First-principles data

r2SCAN molecular dynamics predicts that the recoil ejection of CuCl from the surface of (111)-oriented copper with 6.1 × 10¹⁴ chlorine atoms/cm² added to its bare surface (kick along the outward normal to the group CuCl as a whole with ligands that it shared with its neighbours, which has 9 Cu-Cu and 2 Cl-Cu bonds to the surface and whose Cu lies 1.86 Å below the highest atom, 0.66 nm² cell at 0 K, one trajectory after a recoil of 6.766 eV) has a CuCl height at 125.63 fs relative to its initial position of 3.55 Å, a CuCl height at 147.58 fs relative to its initial position of 4.02 Å, a CuCl height at 176.81 fs relative to its initial position of 4.57 Å, a CuCl height at 203.26 fs relative to its initial position of 5.00 Å, a CuCl height at 243.45 fs relative to its initial position of 5.52 Å and a CuCl height at 292.35 fs relative to its initial position of 6.02 Å.